Computed values

HSE06 gives CsAgCl<sub>3</sub> (No. 139) a computed energy gap of 0.00 eV. r2SCAN predicts that Cs<sub>2</sub>AgAs<sub>2</sub>O<sub>7</sub> (No. 44) has a mean atomic volume of 25.8 A^3/atom. As measured, Ag2S (P21/c) has a cohesive energy of 3.03 eV per atom (heats of formation). As measured, Ag2S (acanthite, III, monoclinic, P21/c) has a density of 7.248 g/cm³ (298 K, X-ray density). r²SCAN+rVV10 predicts that silver(I) sulfide (No. 63) has a D<sub>calc</sub> of 7.09 g cm⁻³, a formation energy with respect to competing phases of -46 meV per atom and an atomization energy per atom of 3.25 eV/atom. r2SCAN predicts that CrFeNi<sub>2</sub> (No. 131) (remark: the magnetic order is undecided) has a maximum magnetic moment on an individual atom of 3.01 Bohr magnetons, a μ_0M_s of 0.10 T and a magnitude of the spin polarization at the Fermi level of 58 %. r2SCAN predicts that CsAu<sub>4</sub> (No. 63) has a computed energy gap of 0.00 eV. r2SCAN predicts that W2Ni3Si (R-3m) has an incompressibility of 291 GPa. PBE gives LaMgIrSi<sub>2</sub> (No. 129) a mean atomic volume of 20.0 A^3/atom. r2SCAN gives SrEuNb<sub>2</sub>O<sub>6</sub> (No. 65) (remark: the magnetic order is undecided) a net spin moment of 0.70 μB per atom. r2SCAN predicts that CaNpF<sub>6</sub> (No. 187) has a formation energy per atom of -4.00 eV/atom. r2SCAN predicts that LiAgVO<sub>4</sub> (No. 24) has a formation energy per atom of -1.80 eV/atom. r²SCAN+rVV10 predicts that CsInI2 (P4/mmm) has a D<sub>calc</sub> of 5.06 g cm⁻³ and an atomization energy per atom of 2.70 eV/atom. r2SCAN predicts that Na<sub>2</sub>ZnSiSe<sub>4</sub> (No. 5) has a net spin moment of 0.00 μB per atom. r²SCAN+rVV10 gives lead bismuth oxybromide (No. 129) a D<sub>calc</sub> of 8.53 g cm⁻³, an atomization energy per atom of 3.86 eV/atom and a D(E<sub>F</sub>) of 0.102 per eV per atom. r²SCAN+U+rVV10 gives MnSeO4·H2O (C2/c) a net spin moment of 0.00 μB per atom. HSEsol predicts that rosiaite-type lead metaantimonate has a net spin moment of 0.00 μB per atom. r2SCAN gives UCuPN (No. 129) a D<sub>calc</sub> of 9.98 g cm⁻³, a formation energy with respect to competing phases of -96 meV per atom, an atomization energy per atom of 5.53 eV/atom and a D(E<sub>F</sub>) of 0.31 per eV per atom.